Computed values

Crystal & Case & Method & Remark & Quadrupole coupling C_Q of ⁷¹Ga [MHz] \\
\hline
amorphous InGaZnO$_4$ quenched at 3 K/ps & Ga atom (bonded to 4 O; 2.91 Å from the defect) at an O vacancy holding two H (charge 0; as two H on metals; the missing O was bonded to 2 In and 1 Ga; nearest metals Ga at 1.9 Å, In at 2.0 Å, In at 2.5 Å, Zn at 3.1 Å and Ga at 3.4 Å) & LAK on r2SCAN geometries & such values missed their lab check; a learned potential made the glass; the sign means little, as η is near 1 & 24.0 \\
a-InGaZnO (In:Ga:Zn = 2:2:1) & Ga atom (bonded to 4 O at 1.81 to 1.87 Å) (the lower in coupling of 2 such), defect-free quenched configuration #8 & HSE06 on r2SCAN geometries & such values missed their lab check; a learned potential made the glass & -17.4 \\